First-principles data

| crystal | space group | theory | result |
|---|---|---|---|
| rhombohedral Dy2Mn3Si | #166 | r2SCAN meta-GGA | formation energy -0.3 eV per atom |
| Sr5Sn2Ge | Ima2 | PET-MAD, harmonic, on a structure that the potential relaxed and DFT didn't | frequency of the softest zone-centre optic mode with a machine-learning interatomic potential (negative when imaginary) 34 1/cm; maximum phonon frequency at Γ from a machine-learned interatomic potential (no NAC) 177 1/cm; lowest cell-doubling zone-boundary phonon frequency (MLIP, imaginary modes shown as negative) 10 1/cm; MLIP minimum phonon frequency ω_min (negative if imaginary, otherwise 0) 0 1/cm; maximum phonon frequency (machine-learning potential) 177 1/cm; first moment of the normalised phonon DOS from a machine-learned potential 97 1/cm |